DFT results

We ran GGA-PBE on P$_\text{C}$ (site 1 of 5) in 15R-SiC (1/20 substitution) and found that its unit-cell parameter a is 3.124 Å, its unit cell dimension c is 38.34 Å, its doped-site bond distance d$_{avg}$, averaged over the 4 nearest neighbours is 2.169 Å and its volume change per atom is 2.919 %.